Calculated properties

Crystal & Space group & System & Theory & Remark & Result \\
\hline
W (wolfram) & No. 229 & ordered substitutional alloy with Pt occupying 1/16 of the W sites, neutral W₁₅Pt supercell, space group Pm-3m, uniaxial tension along [100], transverse stresses relaxed & PBEsol & not checked against measurements; earlier instabilities weren't tested & theoretical tensile strength, taken at the first true-stress peak 20.6 GPa; engineering tensile strain at peak stress 12.5 %; relative change in ideal tensile strength (ITS) compared with the undoped material -31.1 % \\
hexagonal VSi₂ (vanadium disilicide) & No. 180 & interstitial sulfur atom, lowest-energy site, S coordinated by 4 Si and 4 V, S from H₂S with H₂ as by-product & r2SCAN & not checked against measurements & solution energy without ZPE correction 5.58 eV; E_sol (with ZPE) 5.50 eV \\
diamond cubic elemental silicon & No. 227 & interstitial sodium atom next to substitutional platinum, charge 0, spin 1/2, about C1 symmetry, nucleus: Si with 4 Si at 2.35 to 2.50 Å and 1 Na at 2.74 Å, 3.89 Å from the atom with the most spin & DD-PBE0 on HSE06 geometries & the ground state is unsure; the isotropic part lacks core polarization & ²⁹Si isotropic hyperfine coupling constant -25.7 MHz; ²⁹Si anisotropic hyperfine parameter b (with A∥ = a + 2b) -3.61 MHz \\
reaction H₂O* + F* → HF* + OH* on Rh(111) precovered with 11.9 F per nm² & - & supercell area of 1.01 nm² & rev-vdW-DF2 & the barrier may be too low, as DFT didn't follow the whole path & r(O···H) of the scissile bond in the transition structure 1.21 Å; length of the forming H-F bond in the transition state 1.14 Å; rigid-slab imaginary frequency at the first-order saddle point, given as a positive number 343 1/cm; net adsorbate charge at the transition state from Bader analysis -0.35 e; ZPE difference between transition state and initial state -0.12 eV \\
van der Waals bilayer of WSSe in AbA BcB registry with the Se sides of its two Se-W-S layers facing each other & - & anion sites in capitals, lowest plane first, at a biaxial strain of -2% & optB86b-vdW & not checked against measurements & calculated VBM–CBM gap 1.4 eV \\
amorphous SiO₂ surface with OSiMe3 and OH densities of 2.1 and 2.1 nm⁻², respectively & - & O atom (in O3; bonded to O, and to Si of the surface) of reacted O3 (turned into CH3O3 (with CH3 from the slab, on Si)), surface coverage 0.69 nm⁻² & HSE06 ΔSCF on r²SCAN+rVV10 geometries & its lab check passed, but had no case like this; one small patch, and a learned potential made the glass; the surface is metastable, as it has a lower form; other products may be lower & binding energy Eb of the oxygen 1s level with respect to the vacuum level of the surface without adsorbates (calibrated to one measured line) 537.63 eV; O 1s CLS relative to the substrate component 0.09 eV \\
(010) β-Ga₂O₃ hydroxylated to 5.8 bridging and 5.8 terminal OH/nm² & - & Ta atom (in C8H24N4Ta; bonded to 4 N, and to O of the surface) of the adsorbed product of the step O-H* + Ta(NMe2)5 → O-Ta(NMe2)4* + HNMe2, surface coverage 0.73 nm⁻² & r²SCAN ΔSCF on r²SCAN+rVV10 geometries & its lab check passed, but had no case like this; its calibration, in a metal, may not carry over; the product may have lower forms; less sure for a transition metal in a compound & binding energy Eb of the tantalum 4f7/2 level with respect to the vacuum level of the surface without adsorbates (calibrated to one measured line) 29.21 eV \\
amorphous oxide of In and Ga in the atomic ratio 1:5 & - & O atom (neighbours Ga at 1.80 Å (which has 4 O), Ga at 1.98 Å (5 O), In at 2.19 Å (4 O); 2.37 Å from the defect) at an O vacancy with one H 2.8 Å away (charge 0; as H on metal; the missing O was bonded to 1 In and 2 Ga; the metals nearest to the vacant site are Ga at 2.1 Å, In at 2.2 Å, Ga at 2.6 Å, In at 2.8 Å and Ga at 3.2 Å) & HSE06 on r²SCAN geometries & a learned potential made the glass; this form is never the stable one in HSE06 & s-like net spin within the atom's PAW radius 0.005 electrons; atomic p spin population (PAW sphere) 0.060 electrons \\
SiH3CH3 adsorbed on Ni/Si-terminated NiSi(111) precovered with 1.9 acac per nm² & - & 1.54 nm² cell, acac: acetylacetonate & r²SCAN+rVV10//rev-vdW-DF2 & the same calculation in rev-vdW-DF2 missed its lab check on clean surfaces; the clean surface's cell may differ in width & coverage-induced change in adsorption energy from the clean surface (positive if weaker) -0.02 eV \\
V2N & P-31m & Ti migration by the vacancy mechanism, on V's site, paired with a vacancy of V & r2SCAN & - & Bader charge on Ti at the saddle point 1.34 e; transition-state titanium magnetic moment 0.01 μB; V_rel (saddle point) 2.3 Å^3; closest Ti-N contact in the saddle-point configuration 2.01 Å \\
GaAl7N8 & Cm & Re on Ga's site, an ordered alloy, with the pure elements as reservoirs & HSE06 & a hybrid suits this metal reservoir poorly; not checked against measurements & formation energy ΔEf with the Fermi level at the center of the bandgap 4.58 eV; defect charge state q (EF at midgap) 1 e; formation energy at the VBM for charge state +4 -0.85 eV; formation energy at the VBM for charge state +3 -0.82 eV; formation energy at the VBM for charge state +2 -0.29 eV; formation energy at the VBM for charge state +1 1.97 eV \\
ZnTe & F-43m & Cl on Te's site next to interstitial H, in its lowest form at each charge & r2SCAN & the pair may not be bound; not checked against measurements & relaxation volume ΔV_rel of the +2 charge state, Fermi energy at the valence band edge 26.6 Å^3; relaxation volume in charge state +2 with the Fermi level at the conduction band minimum 59.0 Å^3; biaxial strain coefficient of the defect formation energy ((001) plane, tensile positive), lowest value over all orientations, charge state +2, Fermi energy at the valence-band edge -76 meV/%; (dE_f/dε_∥)_max over orientations, (001) biaxial strain, tension positive, q = +2, EF = E_VBM -74 meV/%; rate of change of the formation energy with uniaxial-stress tensile strain along [110], q = +2, Fermi energy at the valence band edge, lowest value over orientations -45 meV/%; strain coefficient of the formation energy (tension positive) for uniaxial loading along [110] with free lateral relaxation, most positive over orientations, charge +2, Fermi level at EV -31 meV/% \\
HfF4(100) & - & reaction Hf(NH2)4* → Hf vacancy + Hf(NH2)4(g) at a top Hf atom (originally bonded to 6 F), 1.52 nm² cell & rev-vdW-DF2//r²SCAN+rVV10 & not checked against measurements & etch product desorption energy 3.94 eV \\
amorphous InGaZnO_x (In/Ga/Zn molar ratio 2/3/1) & - & Ga atom (bonded to 4 O; 3.55 Å from the defect) at an O vacancy holding one H (charge +1; as H on metal; the missing O was bonded to 2 Ga and 1 Zn; nearest metals Ga at 1.7 Å, Zn at 2.2 Å, Ga at 2.2 Å, Zn at 2.8 Å and Ga at 3.2 Å) & r2SCAN & not checked against measurements; a learned potential made the glass; includes a lasting rearrangement of the glass; without the cell's charged background, about 0.2 eV higher per unit of positive charge; with the core hole its sign may differ & initial-state Ga 1s core-level shift (CLS) from the mean Ga binding energy in the defect-free film 0.63 eV; Ga 1s BE shift (initial state only, same atom, defective minus pristine) 0.56 eV \\
hydroxyl-covered hexagonal La₂O₃(0001) bearing 10.0 OH groups per square nanometer & - & surface O atom (bonded to H and 3 La, and to Hf of the adsorbate; donating an H bond to N; 0.2 Å below the adsorbate-free surface's top heavy atom) beside the adsorbed product of the step O-Hf(NEtMe)3* + H2O → O-Hf(NEtMe)2(OH)* + HNEtMe (earlier: Hf(NEtMe)4 binds at O-H and loses NEtMe as HNEtMe), surface coverage 0.83 nm⁻² & r²SCAN ΔSCF on r²SCAN+rVV10 geometries & its lab check passed, but had no case like this; one of several forms of this termination; the surface is metastable, as it has a lower form; the product may have lower forms; a little less sure, as it converged slowly & binding energy Eb of the oxygen 1s level with respect to the vacuum level of the surface without adsorbates (calibrated to one measured line) 533.93 eV \\
initially clean Mo(100) after adsorption of 15.2 Br atoms per nm² & - & 0.79 nm² supercell & r²SCAN+rVV10 & a rebuilt layer, which a real surface needn't reach; r2SCAN+rVV10's magnetism here may be an artefact & pre-modification mean Bader charge of surface Mo that becomes bonded to 3 added Br -0.10 e; ⟨q_Bader⟩ after modification, surface Mo coordinated by 3 added Br 0.41 e; dbb(Mo–Mo), mean over intact back bonds, before modification, surface Mo bonded to 3 added Br 2.692 Å; average length of the unbroken Mo–Mo back bonds after surface modification, for surface Mo atoms with 3 added Br attached 2.815 Å \\